| compound | symmetry | functional | result |
|---|---|---|---|
| intermetallic Cs2RbAg3Bi2 | R-3m, No. 166 | r2SCAN+rVV10 shifted to the HSE06 gap | refractive index extrapolated to infinite wavelength 2.87; optical permittivity ε_opt 8.24; refractive index at 589 nm 4.38; long-wavelength Δn 0.161; 589 nm birefringence 0.881; direct absorption onset at α = 1 μm⁻¹ 2.04 eV |
| lithium rhodium plutonium sulfide Li3Rh2PuS6 | C2/m, No. 12 | r2SCAN shifted to the HSE06 gap | refractive index extrapolated to infinite wavelength 2.99; optical permittivity ε_opt 8.92; refractive index at 589 nm 3.04; long-wavelength Δn 0.431; 589 nm birefringence 0.158; direct absorption onset at α = 1 μm⁻¹ 1.80 eV |
| C8H13NO3S | P21, No. 4 | r2SCAN+rVV10 shifted to the HSE06 gap | refractive index extrapolated to infinite wavelength 1.62; optical permittivity ε_opt 2.63; refractive index at 589 nm 1.63; long-wavelength Δn 0.018; 589 nm birefringence 0.019; reciprocal dispersive power 73 |
| cesium promethium hafnium telluride Cs2Pm2HfTe6 | C2/m, No. 12 | r2SCAN+rVV10 shifted to the HSE06 gap | refractive index extrapolated to infinite wavelength 2.61; optical permittivity ε_opt 6.80; refractive index at 589 nm 3.27; long-wavelength Δn 0.283; 589 nm birefringence 0.858; direct absorption onset at α = 1 μm⁻¹ 2.22 eV |
| C6H12O12·2H2O | P-1 | r2SCAN+rVV10 shifted to the HSE06 gap | refractive index extrapolated to infinite wavelength 1.58; optical permittivity ε_opt 2.50; refractive index at 589 nm 1.59; long-wavelength Δn 0.036; 589 nm birefringence 0.037; reciprocal dispersive power 91 |
| cesium thallium manganese chloride Cs2Tl2MnCl6 | C2/m, No. 12 | r2SCAN+U+rVV10 shifted to the HSE06 gap | refractive index extrapolated to infinite wavelength 1.80; optical permittivity ε_opt 3.23; refractive index at 589 nm 1.84; long-wavelength Δn 0.033; 589 nm birefringence 0.036; reciprocal dispersive power 27 |
| Ag2Br2ClCs | Cmcm, No. 63 | r2SCAN+rVV10 shifted to the HSE06 gap | refractive index extrapolated to infinite wavelength 1.86; optical permittivity ε_opt 3.45; refractive index at 589 nm 1.91; long-wavelength Δn 0.010; 589 nm birefringence 0.005; reciprocal dispersive power 23 |
| CuSb6O8(SO4)2 | P-1 | r2SCAN+rVV10 shifted to the HSE06 gap | refractive index extrapolated to infinite wavelength 1.98; optical permittivity ε_opt 3.91; refractive index at 589 nm 2.04; long-wavelength Δn 0.095; 589 nm birefringence 0.142; reciprocal dispersive power 17 |
| Ba4SSeTe2 | P2/m, No. 10 | r2SCAN+rVV10 shifted to the HSE06 gap | refractive index extrapolated to infinite wavelength 2.26; optical permittivity ε_opt 5.12; refractive index at 589 nm 2.44; long-wavelength Δn 0.008; 589 nm birefringence 0.003; direct absorption onset at α = 1 μm⁻¹ 2.69 eV |
| Co2CrO24P6Ti3 | R3, No. 146 | r2SCAN+U shifted to the HSE06 gap | refractive index extrapolated to infinite wavelength 1.89; optical permittivity ε_opt 3.56; refractive index at 589 nm 1.78; long-wavelength Δn 0.204; 589 nm birefringence 0.186; direct absorption onset at α = 1 μm⁻¹ 1.46 eV |
| C26H16N2S2 | P-1, No. 2 | r2SCAN+rVV10 shifted to the HSE06 gap | refractive index extrapolated to infinite wavelength 2.21; optical permittivity ε_opt 4.90; refractive index at 589 nm 3.14; long-wavelength Δn 1.193; 589 nm birefringence 3.023; direct absorption onset at α = 1 μm⁻¹ 2.19 eV |
| rubidium samarium oxide Rb5SmO4 | Pmmn, No. 59 | r2SCAN+rVV10 shifted to the HSE06 gap | refractive index extrapolated to infinite wavelength 1.71; optical permittivity ε_opt 2.92; refractive index at 589 nm 1.75; long-wavelength Δn 0.024; 589 nm birefringence 0.028; reciprocal dispersive power 24 |
| BeH4O4P2 | P41212, No. 92 | r2SCAN+rVV10 shifted to the HSE06 gap | refractive index extrapolated to infinite wavelength 1.58; optical permittivity ε_opt 2.49; refractive index at 589 nm 1.59; long-wavelength Δn 0.018; 589 nm birefringence 0.019; reciprocal dispersive power 64 |
| Cl4F6PSb | P4/n, No. 85 | r2SCAN+rVV10 shifted to the HSE06 gap | refractive index extrapolated to infinite wavelength 1.60; optical permittivity ε_opt 2.56; refractive index at 589 nm 1.62; long-wavelength Δn 0.003; 589 nm birefringence 0.004; reciprocal dispersive power 54 |
| beryllium indium aluminum sulfide BeInAlS4 | I-4, No. 82 | r2SCAN shifted to the HSE06 gap | refractive index extrapolated to infinite wavelength 2.25; optical permittivity ε_opt 5.05; refractive index at 589 nm 2.34; long-wavelength Δn 0.000; 589 nm birefringence 0.000; reciprocal dispersive power 19 |
| strontium vanadium oxide SrV4O10 | P-1, No. 2 | r2SCAN+U shifted to the HSE06 gap | refractive index extrapolated to infinite wavelength 2.23; optical permittivity ε_opt 4.96; refractive index at 589 nm 2.43; long-wavelength Δn 0.213; 589 nm birefringence 0.459; direct absorption onset at α = 1 μm⁻¹ 2.53 eV |
| Na2MnSi2O6 | Pnnm | r2SCAN+U shifted to the HSE06 gap | refractive index extrapolated to infinite wavelength 1.62; optical permittivity ε_opt 2.62; refractive index at 589 nm 1.63; long-wavelength Δn 0.005; 589 nm birefringence 0.006; reciprocal dispersive power 57 |
| Ba2CaO2F2 | I4/mmm | r2SCAN shifted to the HSE06 gap | refractive index extrapolated to infinite wavelength 1.74; optical permittivity ε_opt 3.01; refractive index at 589 nm 1.76; long-wavelength Δn 0.010; 589 nm birefringence 0.010; reciprocal dispersive power 40 |
| At3Rh | C2/m, No. 12 | r2SCAN+rVV10 shifted to the HSE06 gap | refractive index extrapolated to infinite wavelength 3.30; optical permittivity ε_opt 10.9; refractive index at 589 nm 4.22; long-wavelength Δn 0.214; 589 nm birefringence 0.769; direct absorption onset at α = 1 μm⁻¹ 1.49 eV |
| C16H22N10O10 | P-1 | r2SCAN+rVV10 shifted to the HSE06 gap | refractive index extrapolated to infinite wavelength 1.76; optical permittivity ε_opt 3.10; refractive index at 589 nm 1.81; long-wavelength Δn 0.323; 589 nm birefringence 0.371; reciprocal dispersive power 22 |
| sodium silver gallium fluoride NaAg2GaF6 | P21/c, No. 14 | r2SCAN shifted to the HSE06 gap | refractive index extrapolated to infinite wavelength 1.56; optical permittivity ε_opt 2.43; refractive index at 589 nm 1.57; long-wavelength Δn 0.002; 589 nm birefringence 0.003; reciprocal dispersive power 62 |
| H6Na2O6Ru | P-3, No. 147 | r2SCAN+rVV10 shifted to the HSE06 gap | refractive index extrapolated to infinite wavelength 1.76; optical permittivity ε_opt 3.10; refractive index at 589 nm 1.81; long-wavelength Δn 0.064; 589 nm birefringence 0.070; direct absorption onset at α = 1 μm⁻¹ 2.39 eV |
| Ba2Be2O(BO3)2 | P-6c2 | r2SCAN shifted to the HSE06 gap | refractive index extrapolated to infinite wavelength 1.71; optical permittivity ε_opt 2.93; refractive index at 589 nm 1.73; long-wavelength Δn 0.033; 589 nm birefringence 0.034; reciprocal dispersive power 61 |
| barium palladium iridium oxide BaPdIrO6 | P312, No. 149 | r2SCAN shifted to the HSE06 gap | refractive index extrapolated to infinite wavelength 2.55; optical permittivity ε_opt 6.51; refractive index at 589 nm 3.08; long-wavelength Δn 0.307; 589 nm birefringence 0.360; direct absorption onset at α = 1 μm⁻¹ 1.93 eV |